{"formula": "sinoite (Si2N2O)", "case": "Ni_Si, charge 0, spin 2, about C1 symmetry, nucleus: Ni with 1 O at 1.77 Å and 3 N at 1.84 to 1.90 Å, part of the defect and with the most spin", "xc": "r2SCAN on HSE06 geometries", "remark": "transition-metal guests' couplings missed their lab check; the orbital term is left out, and may be large", "axial ⁶¹Ni hyperfine coupling b (A∥ = a + 2b) [MHz]": 7.62}
{"formula": "alpha-Al2O3", "case": "Ni_i, charge -1, spin 1/2, about C1 symmetry, nucleus: Ni with 3 O at 1.97 to 2.22 Å and 4 Al at 2.18 to 2.28 Å, part of the defect and with the most spin", "xc": "DD-PBE0 on HSE06 geometries", "remark": "transition-metal guests' couplings missed their lab check; this charge is never the stable one", "axial ⁶¹Ni hyperfine coupling b (A∥ = a + 2b) [MHz]": -17.9}